Calculated properties

Co-Pt compound Co₄Pt₃ (space group I4/mmm), (100) slab, 4.0 Å film; GGA-PBEsol; vacuum work function 4.8 eV
CaNiPN(100) surface (space group P4/nmm), 7.2 Å film; HSEsol; vacuum work function 3.1 eV
Pd-Au-In compound PdAu₃In (space group Cmcm), (110) slab, 8.0 Å film; optPBE-vdW; vacuum work function 4.9 eV
Sc-Pd-Al compound Sc₅Pd₄Al (space group P4/mmm), (110) slab, 9.3 Å film; HSE; vacuum work function 3.6 eV
Zr-In compound ZrIn₃ (space group I4/mmm), (100) slab, 4.2 Å film; r²SCAN; vacuum work function 4.0 eV
Ta-Rh compound TaRh₂ (space group I4₁/amd), (001) slab, 17.9 Å film; r2SCAN+SOC; vacuum work function 4.8 eV
Ba2LaAg6, (10-10) film, about 7 Å thick ({11-20} on the underlying hexagonal axes), with Cd for the outermost Ag; GGA-PBEsol; vacuum work function 3.2 eV
Ca₃CuN₂O(110) surface (space group P4/mmm), 12.3 Å film; HISS; vacuum work function 3.4 eV
ZrTiAs₂ (zirconium titanium arsenide) (space group P3̄m1), (112̄0) slab, 5.5 Å film; r²SCAN; vacuum work function 4.2 eV
BaAu₆Ge (barium gold germanide) (space group R3̄m), (112̄0) slab, 10.2 Å film; HSE; vacuum work function 4.4 eV
VS (vanadium sulfide) (space group P6̄m2), (112̄0) slab, 10.9 Å film; r²SCAN (remark: doubtful); vacuum work function 3.9 eV
Sr-Ga compound Sr₅Ga₂ (space group C2/c), (001) slab, 12.1 Å film; DFT-LDA; vacuum work function 1.9 eV
SrSiAs2O8, (100) film, about 12 Å thick (on the ordered crystal's own axes), with Se for the outermost O; r²SCAN; vacuum work function 6.7 eV
Ti₃Ir₂CuGaAl₂(010) surface (space group Amm2), 12.4 Å film; HSE12s; vacuum work function 4.5 eV
Sr-Ca-Zn compound SrCa₂Zn₂ (space group Cmmm), (100) slab, 8.8 Å film; r²SCAN; vacuum work function 2.7 eV
Pd₅Ge (palladium germanide) (space group C2/m), (110) slab, 8.9 Å film; SOGGA; vacuum work function 5.0 eV